Crystal, Method, Remark, Mean d-band energy of surface-layer Mo relative to the Fermi energy [eV]
Mo(110) with 1/4 ML of substitutional Si in the topmost layer, r2SCAN+rVV10, the added element's arrangement is assumed, -0.20